| formula | symmetry | case | method | remark | surface energy γ [J/m^2] |
|---|---|---|---|---|---|
| cesium copper fluoride (CsCuF3) | P4/mbm, No. 127 | (100) surface plane, 12.9 Å film | r²SCAN | doubtful | 0.3 |
| ordered Mn2Ga0.5Al2.5 | C2/m, No. 12 | (100) surface plane, 5.9 Å film | r²SCAN | - | 1.7 |
| BaZnO2 | Pna21 | (100) surface, 9.5 Å film | PBEsol | - | 0.5 |
| intermetallic CrMn2Al | P4/mmm, No. 123 | (110) surface plane, 6.0 Å film | r²SCAN | doubtful: it includes the strain energy of another functional's geometry | 1.4 |
| Ag2AsSe3 | Imm2, No. 44 | (010) surface plane, 6.0 Å film | HSE06 | doubtful: it includes the strain energy of another functional's geometry | 0.2 |
| intermetallic Zr2Sn | I4/mcm, No. 140 | (101) surface plane, 10.9 Å film | r²SCAN | - | 1.6 |
| intermetallic V8Au | I4/mmm, No. 139 | (110) surface plane, 6.3 Å film | r2SCAN+SOC | doubtful: it includes the strain energy of another functional's geometry | 3.3 |
| NiAs-type magnesium telluride | P63/mmc, No. 194 | (11-20) surface plane, 10.5 Å film | LDA | doubtful: it includes the strain energy of another functional's geometry | 0.6 |
| wurtzite-stannite Ag2ZnSiS4 | - | (010) surface plane, 13.8 Å film | HSE06 | - | 0.2 |
| calcium arsenide (CaAs2) | Pnma, No. 62 | (001) surface plane, 5.2 Å film | LDA | doubtful: it includes the strain energy of another functional's geometry | 0.8 |
| copper(I) oxide (Cu2O) | Cmcm, No. 63 | (100) surface plane, 7.4 Å film | HSE12s | doubtful: it includes the strain energy of another functional's geometry | 0.5 |
| Ta4CN | C2/m, No. 12 | (010) surface plane, 4.6 Å film | r2SCAN+D3(BJ) | - | 3.7 |
| vanadium molybdenum arsenide (VMoAs4) | Cm, No. 8 | (010) surface plane, 8.2 Å film | LDA | doubtful: it includes the strain energy of another functional's geometry | 1.8 |
| Zr2Ni2In | Cmmm | (110) surface, 11.3 Å film | HSE06 | doubtful: it includes the strain energy of another functional's geometry | 2.0 |
| intermetallic Sc3RhCu2 | P-3m1, No. 164 | (10-10) surface plane, 3.9 Å film | HSE06 | doubtful: it includes the strain energy of another functional's geometry | 1.5 |
| aluminium sulfide (Al2S3) | C2/m, No. 12 | (100) surface plane, 22.3 Å film | LDA | - | 0.4 |
| Au3Bi5Sb | P31m | (10-10) surface, 5.9 Å film | vdW-DF-cx | doubtful: it includes the strain energy of another functional's geometry | 0.7 |
| niobium molybdenum ruthenium carbide (NbMoRuC) | P-6m2, No. 187 | (11-20) surface plane, 4.5 Å film | r²SCAN | - | 2.7 |
| BaYPt2 | P4/mmm | (110) surface, 5.0 Å film | PBEsol | - | 0.7 |
| titanium platinum silicide (Ti2PtSi2) | P4/mbm, No. 127 | (100) surface plane, 9.3 Å film | r2SCAN+SOC | doubtful: it includes the strain energy of another functional's geometry | 2.1 |
| Cs3RbNa2As2 | P3m1 | (11-20) surface, 10.8 Å film | MS-B86bl | doubtful: it includes the strain energy of another functional's geometry | 0.2 |
| Sc4Ga2O | I4/mmm | (100) surface, 6.3 Å film | r2SCAN+D3(BJ)-ATM | - | 1.6 |
| LaZnPO | P4/nmm, No. 129 | (101) surface plane, 10.9 Å film | AM05 | doubtful: it includes the strain energy of another functional's geometry | 1.0 |
| intermetallic PdCuZnAl | P4mm, No. 99 | (110) surface plane, 12.9 Å film | HSE06 | doubtful: it includes the strain energy of another functional's geometry | 1.2 |